Calculated properties

BaPbSe2 (space group C2/c), K on Ba's site by the study of a defect (r²SCAN, along one configuration coordinate) => defect emission linewidth (FWHM) at room temperature 0.36 eV, defect electron-phonon coupling strength (Huang-Rhys S) 29.0